Calculations on C on O's site near the interface of amorphous Al2O3 on β-Ga2O3(-201) (0.8 Å into the β-Ga2O3 from interface 1) with HISS (remark: one site in one model; shallow levels aren't counted; the defect moves or rebonds away from this site; includes a wider rearrangement of the stack) yield an equilibrium charge state for E_F at E_V of β-Ga2O3 of 6 e and a stable charge state q for E_F at conduction-band minimum of β-Ga2O3 of -1 e.